Calculated properties

## triclinic InSe3 [P1, No. 1], (011) slab
r2SCAN+rVV10 results
surface energy: 0.2 J m⁻²

## hexagonal GaZr3N2 [P63/mmc, No. 194]
r²SCAN results
E_f: -1.5 eV per atom

## trigonal InGeSe3 [P-31m, No. 162]
HSE06 results
cell volume per atom: 29 Å^3/atom

## orthorhombic In2Pb3Bi2 [Pnnm, No. 58]
r2SCAN+rVV10 results
E_f: 0.1 eV per atom

## orthorhombic Sc2Sn5 [Pmmn, No. 59]
r²SCAN results
second-largest principal plasma energy ħω_p as a fraction of the largest: 0.93
α_sol (flat surface): 33 %
T_vis (daylight, 10 nm thick film): 19 %
localized surface plasmon resonance quality factor −ε1/ε2 at 633 nm: 0.36
reflectance R at λ = 633 nm: 65 %
polarization contrast in reflectance at 633 nm: 8 points

## orthorhombic Hf3Mn2Ga6 [Pmmn, No. 59]
r²SCAN results
bulk modulus: 111 GPa

## monoclinic MgSb2Se4 [C2/m, No. 12]
Slack's formula on r2SCAN+rVV10's elastic constants results
Slack-model lattice thermal conductivity κL at 300 K: 0.5 W m-1 K-1

## double perovskite Ba2InTaO6, (210) slab
r²SCAN results
surface energy: 1.4 J m⁻²